Calculated properties

We ran TASK on interstitial hydrogen near the interface between amorphous Hf0.5Zr0.5O2 and the underlying amorphous SiO2 (on the a-Hf0.5Zr0.5O2 side, 4.5 Å from interface 1, bonds: 1 O at charge +2, 1 Hf and 1 Zr at charge -2) (remark: one site in one model; its depth differs with its charge; the same calculation in HSE06 missed its lab check) and found that its transition level above valence band of amorphous Hf0.5Zr0.5O2 (+1/-1) is 3.42 eV.